Simulation summary

Compound	Space group	Case	Functional	Remark	Electron effective mass m* [m_e]	measured
HfZr3Se8	P-43m	-	PBEsol	-	0.22	-
F2 Na4 S2 Sr1	P4/mmm, No. 123	-	LDA	-	0.46	-
Ge1 P1	-	ultrathin sheet, -1% biaxial strain in its plane	LDA	-	0.25	-
Cl1 O4 P1 Sn2	Ama2, No. 40	+1.6% biaxial strain in the (001) plane	PBE	-	0.58	-
theta-Al₂O₃	C2/m, No. 12	-	r²SCAN	-	0.39	-
8H-ZnS	-	-	PBEsol	-	0.17	ZnS (phase not stated): electron mass 0.28 m_e (at Γ)
Cs1 I6 Rb1 Te1	F4̄3m, No. 216	-	PBEsol	-	0.23	-
TiMnO4	Cmmm	-	r²SCAN	doubtful	0.35	-
ordered Hf₀.₂₅Ti₀.₇₅O₂	Cm, No. 8	-3.6% biaxial strain in the (001) plane	GFN1-xTB (tight binding)	doubtful	2.31	-
Mg7ZnO8	Cmmm	-2.25% uniaxial strain along [100], other dimensions held	PBE	-	0.35	-
ordered CdSe₀.₂₅Te₀.₇₅	Pmm2, No. 25	-4.5% biaxial strain in the (100) plane	PBEsol	-	0.06	-
O6 Sc1 Sr2 Ta1	P4/mmm, No. 123	-	PBEsol	-	0.42	-
zinc-blende AlP	F-43m	+1.6% biaxial strain in the (110) plane, other dimensions held	GLLB-SC	doubtful	0.34	-
ordered AlSb₀.₂₅As₀.₇₅	Amm2, No. 38	-	PBEsol	-	0.14	-
W2MoS3Se3	-	sheet, +1% biaxial strain in its plane	GFN1-xTB (tight binding)	-	0.51	-
K1 Nb2 O6 Rb1	P4/mmm, No. 123	-	r²SCAN	-	0.42	-